Sc4AlInN6 (space group C2/m), Cd substituting for Sc (site 1 of 2), 1 in 8 | GGA-PBE | total spin moment per cell 1 μB | maximum local spin moment 0.161 μB
YVO4 (space group I41/amd), Cd substituting for Y, 25% Cd | PBE+U (remark: doubtful) | total spin moment per cell 0.995 μB
orthorhombic AlCl2CrO2 (space group Pmm2), cobalt incorporated on the chromium sublattice, sublattice concentration 1/4 | vdW-DF-C09 | total spin moment per cell 11 μB | maximum local spin moment 2.680 μB
high-temperature clinoenstatite (magnesium metasilicate) (space group C2/c), gold incorporated on the magnesium sublattice (site 2 of 2), sublattice concentration 1/8 | r2SCAN meta-GGA | total spin moment per cell 1 μB | maximum local spin moment 0.577 μB
Al6SbAs5 (space group P31m), neutral As vacancy (site 1 of 2), 36-atom cell | GGA-PBEsol (remark: doubtful: the moment doesn't fit the electron count, so bands are partly filled on this k-mesh) | total spin moment per cell 0.776 μB | maximum local spin moment 0.039 μB
zinc-blende InSb (space group F-43m), Cd substituting for In, 1 in 16 | PBEsol+U (remark: doubtful) | total spin moment per cell 0.029 μB | maximum local spin moment 0.001 μB
tetragonal Au2Se4Sr (space group I4_1/a), neutral selenium antisite on the gold site, supercell size: 28 atoms | PBE0 (remark: doubtful) | total spin moment per cell 0.500 μB | maximum local spin moment 0.155 μB
tetragonal Al2CoCu (space group P4/mmm), neutral missing cobalt atom, supercell size: 32 atoms | GGA-PBEsol (remark: doubtful) | total spin moment per cell 0.003 μB
tetragonal NiO6Sr2Te (space group I4/m), potassium incorporated on the strontium sublattice, sublattice concentration 1/10 | GGA-PBE (remark: not the ground state; doubtful: the moment doesn't fit the electron count, so bands are partly filled on this k-mesh) | total spin moment per cell 10.76 μB | maximum local spin moment 1.594 μB
CdTiCl6, Nb substituting for Ti in a sheet, 1 in 4 | DFT-LDA | total spin moment per cell 0.995 μB | maximum local spin moment 0.459 μB
orthorhombic GeO8Si2Sn (space group Cmmm), bismuth incorporated on the germanium sublattice, sublattice concentration 1/4 | revPBE (remark: doubtful) | total spin moment per cell 0.922 μB
monoclinic AlGaO3 (space group Cm), titanium incorporated on the aluminum sublattice (6-fold site), sublattice concentration 1/6 | GGA-PBEsol | total spin moment per cell 0.944 μB | maximum local spin moment 0.803 μB
perovskite BaZrS3 (space group Pnma), neutral S vacancy (next to 1 Zr), 40-atom cell | GGA-PBEsol (remark: doubtful: the moment doesn't fit the electron count, so bands are partly filled on this k-mesh) | total spin moment per cell 0.667 μB | maximum local spin moment 0.065 μB
cotunnite-type SnCl2 (space group Pnma), Al substituting for Sn, 12.5% Al | rev-vdW-DF2 | total spin moment per cell 1 μB | maximum local spin moment 0.202 μB
orthorhombic O8Si3Sn (space group Cmmm), boron incorporated on the silicon sublattice (site 1 of 2), sublattice concentration 1/6 | GGA-PBEsol | total spin moment per cell 0.952 μB | maximum local spin moment 0.278 μB
YInO3 (space group R32), neutral Y vacancy, 30-atom cell | WC | total spin moment per cell 3 μB | maximum local spin moment 0.709 μB
manganite (HMnO2), neutral missing oxygen atom (3-fold site), supercell size: 32 atoms | r2SCAN meta-GGA | total spin moment per cell 0.000 μB | maximum local spin moment 3.782 μB
monoclinic Al2N4ScY (space group P2/m), zinc incorporated on the aluminum sublattice (site 1 of 2), sublattice concentration 1/8 | HSE06 hybrid DFT (remark: doubtful) | total spin moment per cell 0.500 μB | maximum local spin moment 0.069 μB
hexagonal lithium borocarbide (LiBC) (space group P6_3/mmc), neutral boron antisite on the carbon site, supercell size: 54 atoms | GGA-PBE (remark: doubtful: the moment doesn't fit the electron count, so bands are partly filled on this k-mesh) | total spin moment per cell 0.554 μB | maximum local spin moment 0.080 μB
monoclinic Al3B2GaN6 (space group Cm), lead incorporated on the aluminum sublattice (site 3 of 3), sublattice concentration 1/9 | GGA-PBE | total spin moment per cell 1 μB | maximum local spin moment 0.137 μB
triclinic SSeSi (space group P1), phosphorus incorporated on the selenium sublattice (site 1 of 4), 8.33% P-doped | GGA-PBE | total spin moment per cell 1 μB | maximum local spin moment 0.761 μB
delafossite copper aluminum dioxide (space group R-3m), gold incorporated on the aluminum sublattice, sublattice concentration 1/7 | GGA-PBEsol | total spin moment per cell 2 μB | maximum local spin moment 0.759 μB
β-quartz-type beryllium difluoride, copper incorporated on the beryllium sublattice, sublattice concentration 1/9 | r2SCAN meta-GGA | total spin moment per cell 1 μB | maximum local spin moment 0.777 μB
orthorhombic ClCrO4Sr2 (space group Pbcm), neutral carbon in an interstitial position, supercell size: 32 atoms | r2SCAN+rVV10 | total spin moment per cell 6 μB | maximum local spin moment 1.332 μB